Computed values

Gd3GaC (Pm-3m); PBEsol; total magnetic moment per atom 4.2 μB per atom
Ga$_{2}$Al$_{3}$P$_{2}$Sb$_{3}$ (No. 160); r2SCAN; calculated energy band gap 0.8 eV
HfSeTe (P3m1), +1% biaxial strain in the (0001) plane; rVV10; calculated energy band gap 0.0 eV
CaB$_{2}$SiO$_{6}$ (No. 148), biaxially strained by +2% in the (11$\bar{2}$0) plane; r2SCAN; total (electronic + ionic) dielectric constant 9
HfSn2S5Se (P3m1); r²SCAN+D3(BJ); formation energy per atom -1.0 eV atom⁻¹
Co$_{4}$P$_{4}$SeS$_{3}$ (No. 146), biaxially strained by -1.2% in the (10$\bar{1}$0) plane; r2SCAN; c-axis lattice parameter 9.299 Å; ρ$_{calc}$ 5.583 g cm⁻³; average nearest-neighbor distance 2.190 Å; shortest Co–X distance (X in the first shell) 2.201 Å; distance from cobalt to the furthest atom in its first coordination sphere 2.330 Å; perpendicular strain ε$_{⊥}$ along the (10$\bar{1}$0) normal 0.540 %
Mg3ZnS4 (Cmmm); r2SCAN; ρ$_{calc}$ 3.217 g cm⁻³; average nearest-neighbor distance 2.570 Å; a 7.292 Å; lattice parameter b 10.34 Å; c-axis lattice parameter 3.650 Å; ⟨d$_{NN}$⟩ (Zn site, 6-fold coordination) 2.560 Å
B2 PdAl, biaxially strained by +2.4% in the (001) plane, cell otherwise fixed; PET-MAD-S 1.6 (machine-learned potential) (remark: without LO-TO splitting); ω$_{max}$(Γ) 211 cm⁻¹
HgZn2Te3 (C2); PBEsol (remark: without LO-TO splitting); ω$_{max}$(Γ) 196 cm⁻¹
ZrZnAl$_{2}$ (No. 123); PBEsol; atomic volume 16 Å³/atom
CuAgZnSiTe$_{4}$ (No. 82); r²SCAN+D4+SOC; mixing energy relative to Cu$_{2}$ZnSiTe$_{4}$ and Ag$_{2}$ZnSiTe$_{4}$ in the I$\bar{4}$2m structure 4.610 meV atom⁻¹
Mg4NiTl (I422); HLE17; density of electronic states g(E) within roughly 0.2 eV on either side of the Fermi level 0.372 states/eV per atom
InGa$_{3}$Sb$_{3}$As (No. 6); HSE06; formation energy per atom -0.3 eV atom⁻¹
HfHgTe$_{2}$ (No. 156); r2SCAN; atomic volume 35 Å³/atom
HfSn$_{2}$GeO$_{8}$ (No. 35); PBEsol; lowest ω$_{opt}$(Γ) (< 0 if imaginary) 91.01 cm⁻¹; ⟨ε$_{∞}$⟩ 4.673; long-wavelength index of refraction (isotropic average) 2.162
Nb$_{2}$AlMo (No. 123); mBEEF; atomic volume 17 Å³/atom
Zr$_{4}$N$_{2}$TeSe (No. 187); PBEsol; formation energy per atom -1.5 eV atom⁻¹
RbGaC$_{2}$O$_{6}$ (No. 148); PBEsol; atomic volume 13 Å³/atom
LiC2HO2 (P-1), -1.5% uniaxial strain along [100]; r2SCAN; distance from lithium to the furthest atom in its first coordination sphere 1.972 Å; strain averaged over the two transverse directions 0.370 %
Sr$_{2}$Zn$_{2}$GeSn (No. 187); HSE06; density of electronic states g(E) within roughly 0.2 eV on either side of the Fermi level 0.204 states/eV per atom
PdCuBiO (No. 129); HSE06; calculated energy band gap 0.0 eV
CaMg$_{2}$H$_{6}$ (No. 123), biaxially strained by +2.4% in the (110) plane, cell otherwise fixed; r2SCAN; lowest ω$_{opt}$(Γ) (< 0 if imaginary) 116.1 cm⁻¹; ⟨ε$_{∞}$⟩ 3.511; long-wavelength index of refraction (isotropic average) 1.874
Mn$_{4}$Al$_{3}$Si (No. 123), biaxially strained by +1.5% in the (001) plane; PBEsol+SOC; density of electronic states g(E) within roughly 0.2 eV on either side of the Fermi level 0.848 states/eV per atom; maximum atom-resolved spin moment 1.941 Bohr magnetons; maximum absolute site-resolved orbital moment m$_{orb}$ 0.048 Bohr magnetons
vanadium(IV) telluride (No. 164); rVV10; formation energy per atom -0.2 eV atom⁻¹
Cs$_{2}$KNaOI$_{2}$ (No. 71), biaxially strained by +2.4% in the (001) plane; B3LYP+SOC; calculated energy band gap 3.0 eV
VPt (P4/mmm), -2% biaxial strain in the (001) plane; PET-OMat-S (machine-learned potential) (remark: without LO-TO splitting); ω$_{max}$(Γ) 231 cm⁻¹
MgPb$_{2}$Sn$_{2}$Se$_{5}$ (No. 160); HISS; calculated energy band gap 0.4 eV
Ti$_{4}$Zn (No. 139); PBEsol; bulk elastic modulus 116 GPa
LiCu$_{3}$ (No. 25); r2SCAN; dimensionless electron–phonon coupling λ$_{el}$-ph 0.238; average distance an electron travels between collisions at 300 K 19.82 nm
Cu$_{2}$TlGaSe$_{4}$ (No. 121); LDA; atomic volume 23 Å³/atom
In4GaAs5 (I-4); HSE06; atomic volume 27 Å³/atom
SnZrI$_{6}$ (No. 148); PET-OMAD-S (machine-learned potential); atomic volume 38 Å³/atom